Simulation summary

compound & space group & system & theory & remark & substitution energy [eV] \\
\hline
InBi$_2$SbTe$_6$ & - & lead replacing bismuth (Pb$_\text{Bi}$) (site 2 of 2) in a sheet, 1 in 4 & PBE & doubtful: it includes the strain energy of another functional's geometry & 0.3 \\
magnesium silicon nitride & #166 & lithium replacing magnesium (Li$_\text{Mg}$), 1 in 7 & PBEsol & - & 1.5 \\
InAl3C3 & P-6m2 & Sn substituting for In, 1 in 4 & vdW-DF-C09 & doubtful: it includes the strain energy of another functional's geometry & -0.1 \\
Al$_3$NPAs & #156 & silicon replacing phosphorus (Si$_\text{P}$), 1 in 4 & PBE & doubtful: it includes the strain energy of another functional's geometry & 2.3 \\
NbTiBa$_2$O$_6$ & #65 & fluorine replacing oxygen (F$_\text{O}$) (next to 2 Ti), 1 in 18 & r2SCAN & - & -0.3 \\
alpha-silver gallium oxide & - & nitrogen replacing oxygen (N$_\text{O}$), 1 in 14 & r2SCAN & - & 4.5 \\
Nb2CP & P63/mmc & N substituting for C, 1 in 8 & r2SCAN & - & -0.5 \\
Ca$_3$BN$_3$ & #123 & carbon replacing nitrogen (C$_\text{N}$) (next to 1 B), 1 in 12 & SevenNet-l3i5+D3(BJ) (machine-learned potential) & - & 3.4 \\
NiCoSi$_4$ & #129 & indium replacing silicon (In$_\text{Si}$) (next to 4 Co), 1 in 32 & PBEsol & doubtful: it includes the strain energy of another functional's geometry & 1.8 \\
Al$_2$GaN$_3$ & #146 & iron replacing gallium (Fe$_\text{Ga}$) (site 1 of 2), 1 in 8 & PBE & - & 2.0 \\
GaBP$_2$ & #156 & zinc replacing gallium (Zn$_\text{Ga}$), 1 in 9 & PBEsol & - & 0.2 \\
Zr$_4$C$_3$N & #166 & sulfur replacing nitrogen (S$_\text{N}$), 1 in 4 & PBE & - & 1.4 \\
HfZrO4 & P-4m2 & Bi substituting for Zr, 1 in 4 & PBE & - & 8.1 \\
P-gold monobromide & - & selenium replacing bromine (Se$_\text{Br}$), under +1.2% of biaxial strain in the (001) plane, 1 in 16 & r2SCAN & doubtful: it includes the strain energy of another functional's geometry & 1.0 \\
MgYAg & P31m & Sr substituting for Y, 1 in 9 & vdW-DF2 & doubtful: it includes the strain energy of another functional's geometry & 0.0 \\
Ru$_3$LaB$_2$ & #191 & carbon replacing boron (C$_\text{B}$), 1 in 12 & PBE & - & 0.9 \\
Sn$_5$Li$_2$ & #127 & gallium replacing lithium (Ga$_\text{Li}$), 1 in 8 & PET-MAD-S 1.6 (machine-learned potential) & - & 1.3 \\
TiZnO$_2$Cl$_2$ & - & sulfur replacing chlorine (S$_\text{Cl}$) (next to 2 Ti) in a sheet, 1 in 8 & PBE & - & 2.4 \\
GaB$_2$P$_3$ & #156 & silicon replacing phosphorus (Si$_\text{P}$) (next to 1 B), 1 in 12 & PET-MAD-S 1.6 (machine-learned potential) & - & 1.5 \\
In2GaSb3 & Cm & Sn substituting for Ga, 1 in 5 & r2SCAN & doubtful & 0.6 \\
Al$_4$Sr & #139 & germanium replacing aluminum (Ge$_\text{Al}$) (4-fold site), 1 in 20 & PBEsol & - & -0.1 \\
Zn$_2$Ca$_3$BaN$_4$ & #38 & oxygen replacing nitrogen (O$_\text{N}$) (site 2 of 4), 1 in 12 & PBE & - & -2.7 \\
Al$_{12}$WNbTa$_2$ & #47 & germanium replacing aluminum (Ge$_\text{Al}$) (site 1 of 6), 1 in 24 & r2SCAN+SOC & doubtful: it includes the strain energy of another functional's geometry & 1.0 \\
WOs2Al & Fm-3m & Si substituting for Al, 1 in 8 & PET-MAD-S 1.6 (machine-learned potential) & - & 1.2 \\